Simulation summary

compound  case  theory  remark  energy of the segregated solute minus that of the solute on a substitutional site in bulk NiSi2 [eV]
Mn-for-Si substitution at the Σ11 (113)[1-10] symmetric tilt grain boundary in cubic fluorite-type NiSi2  substituted for the most compressed Si atom, one solute atom per 0.72 nm² of grain boundary  r2SCAN meta-GGA  not checked against measurements  0.33